First-principles data

Crystal & Space group & System & Theory & Remark & Result \\
\hline
monoclinic Pd2P2O7 (palladium(II) diphosphate) & C2/c & (100) slab, terminated by a half layer of Pd over O & r²SCAN & - & empty surface states below conduction bottom 0.28 eV; tensile surface stress averaged over directions -1.2 N/m \\
cubic Ga4Pt13Y6(110) & Im-3m & terminated by Y2Pt3Ga2 over 2 Y and, on the other side, terminated by 2 Y over 4 Pt & r²SCAN & - & mean surface energy 1.53 J/m²; mean tensile surface stress averaged over directions 1.9 N/m \\
HfZrO4 & Pc & Al on Hf's site next to Ti on Hf's site, an ordered alloy & HSE & Al_Hf–Ti_Hf can rearrange into a lower defect & binding energy (positive if they attract) (Fermi level at mid-gap) 0.20 eV; binding energy (positive if they attract) (Fermi level at the conduction band's bottom) -0.15 eV; binding energy (positive if they attract) (between neutral defects) 0.22 eV \\
n = 2 Ruddlesden–Popper Ba3Hf2S7(101) & - & terminated by a half layer of Ba over S, from the bulk band edges & HSE & - & electron affinity 3.5 eV \\
monoclinic As2O3 (diarsenic trioxide) & P2_1/c & - & r2SCAN+rVV10 & - & layer thickness between outermost nuclei 2.11 Å; layer spacing in the crystal 4.37 Å; shortest contact between layers 2.83 Å \\
monoclinic Ga2MgO6Te(100) & C2/c & terminated by Ga over O & r²SCAN & - & calculated gap at face 3.03 eV \\
orthorhombic MgO5Te2(110) & Pbcn & terminated by O over Mg & r²SCAN & - & surface energy 0.6 J/m2 \\
monoclinic IrLiO6Sr3(001) & C2/c & terminated by Sr over O, from the bulk band edges & r²SCAN & - & ionization energy 2.6 eV \\